DFT results

Crystal & Space group & System & Method & Remark & Result \\
\hline
W (wolfram) & Im$\bar{3}$m & Al substituting for W at the (112) coherent twin boundary & RPBE on r²SCAN geometries & not checked against measurements & ΔE$_{seg}$ (site adjacent to the fault plane, nearest position, negative = segregation favored) 0.088 eV; segregation energy at the lowest-energy site near the fault (negative = bound) -0.142 eV \\
In occupying a single Si vacancy 0.6 Å below the δ-Ni$_{2}$Si(100) surface with Ni termination & - & axes b < a < c, In relaxes off the site & BEEF-vdW on rescaled rev-vdW-DF2 geometries & the same calculation in rev-vdW-DF2 missed its lab check on pure metals; run without spin, though it may be magnetic & segregation energy E$_{seg}$ with respect to the same type of site at a depth of 3.5 Å (negative if this site is favoured) -1.08 eV \\
SiC (carborundum) & F$\bar{4}$3m & Cu_i at a (110) anti-phase boundary (APB), after sliding sideways from the ideal structure, charge +1 & PBEsol on r²SCAN geometries & not checked against measurements; the reference site may not be converged & E$_{seg}$ at the most favorable fault site, negative for attraction to the fault 0.154 eV; segregation energy at the lowest-energy site near the fault (negative = bound) -0.027 eV \\
Si (elemental silicon) & Fd$\bar{3}$m & Tl_Si at the (111) intrinsic stacking fault, charge -1 & HSE06 on r²SCAN geometries (VASP) & not checked against measurements & ΔE$_{seg}$ (site adjacent to the fault plane, nearest position, negative = segregation favored) -0.113 eV \\
Ag (metallic silver) & Fm$\bar{3}$m & W_Ag at the (111) intrinsic stacking fault & RPBE on r²SCAN geometries & not checked against measurements & ΔE$_{seg}$ (site adjacent to the fault plane, nearest position, negative = segregation favored) 0.040 eV; segregation energy at the lowest-energy site near the fault (negative = bound) 0.003 eV \\
Pt (platinum) & Fm$\bar{3}$m & Ta_Pt at the (111) intrinsic stacking fault & PBEsol on r²SCAN geometries & not checked against measurements & ΔE$_{seg}$ (site adjacent to the fault plane, nearest position, negative = segregation favored) -0.094 eV; segregation energy at the lowest-energy site near the fault (negative = bound) -0.084 eV \\
Cu (copper) & Fm$\bar{3}$m & Nb substituting for Cu at the (111) coherent twin boundary & PBEsol on r²SCAN geometries & not checked against measurements & ΔE$_{seg}$ (site adjacent to the fault plane, nearest position, negative = segregation favored) 0.046 eV; segregation energy at the lowest-energy site near the fault (negative = bound) -0.006 eV \\
Ru (elemental ruthenium) & P6$_{3}$/mmc & Ga_Ru at the unstable stacking fault along the 1/3[1$\bar{1}$00] slip path on (0001) & RPBE on r²SCAN geometries & not checked against measurements; the reference site may not be converged & ΔE$_{seg}$ (site adjacent to the fault plane, nearest position, negative = segregation favored) -0.558 eV \\
Ta (elemental tantalum) & Im$\bar{3}$m & Ga substituting for Ta at the (112) coherent twin boundary, after sliding sideways from the ideal structure & RPBE on r²SCAN geometries & not checked against measurements; the reference site may not be converged & ΔE$_{seg}$ (site adjacent to the fault plane, nearest position, negative = segregation favored) -0.091 eV \\
Rh & Fm-3m & P on Rh's site at the intrinsic stacking fault on (111) & r²SCAN & not checked against measurements; a lower structure may be missing & ΔE$_{seg}$ (site adjacent to the fault plane, nearest position, negative = segregation favored) -0.137 eV \\
TaSi$_{2}$ (tantalum disilicide) & P6$_{2}$22 & O substituting for Si at the (0001) stacking fault, with a shift of 1/6[2-1-10] & PBEsol on r²SCAN geometries & not checked against measurements; a lower structure may be missing & ΔE$_{seg}$ (site adjacent to the fault plane, nearest position, negative = segregation favored) -0.037 eV; segregation energy at the lowest-energy site near the fault (negative = bound) -0.233 eV \\
AlN & P63mc & Te on N's site at the I1 stacking fault on (0001), charge +1 & r²SCAN & not checked against measurements; a lower structure may be missing & dopant segregation energy at the site closest to the fault plane, taken from the side of the polar fault with the lower dopant energy, negative values meaning segregation is favored -0.115 eV \\